DFT results

[r2SCAN+rVV10] a 5-atom Mn cluster on monolayer h-BN, lowest heaped or upright form: minimum intra-cluster Mn-Mn bond length = 2.56 angstrom, d_min(N_surf) = 2.20 angstrom, qB(cluster) = 0.45 e, Hirshfeld-partitioned net spin moment on the supported cluster = 5.1 μB, energy to detach the cluster from the support with its shape held frozen (positive if bound) = 1.04 eV